DFT-PBEsol run on SrRhAl6 in P4/mmm, no. 123 finished: electronic density of states near the Fermi level (within about 0.2 eV) = 0.349 states/eV per atom, Voigt–Reuss–Hill shear modulus = 43.63 GPa, Young's modulus (Voigt–Reuss–Hill average) = 110.7 GPa, second-order elastic constant C11 = 140.2 GPa, second-order elastic constant C12 = 42.50 GPa, second-order elastic constant C13 = 54.48 GPa
DFT (LDA) run on Pb2ZnO2Br2 in C2/m finished: ΔHf = -1.37 eV/atom
vdW-DF3-opt2 run on Cs2H2FI3 in Fmm2, no. 42 finished: atomic volume = 37.4 Å³ per atom
r²SCAN+rVV10 run on Hf2S3 in R-3m (remark: without LO-TO splitting) finished: ω_max(Γ) = 373 cm^-1
HISS run on Sr2Cd4AlInSi2 in C2, no. 5, at 1 GPa finished: atomic volume = 23.4 Å³ per atom
DFT-HSE06 run on Sc2Zr2FeRuCo2 in I4mm, no. 107 finished: lowest optical phonon frequency at Γ (imaginary shown as negative) = 133.2 cm^-1
DFT-r2SCAN run on Ra2AsPH2 in Pm (remark: doubtful) finished: mean electronic dielectric constant ε∞ = 5.783, static refractive index n(0) averaged over directions = 2.405
SCAN+rVV10 run on AgCuCdSiSe4 in I-4 finished: calculated energy band gap = 0.60 eV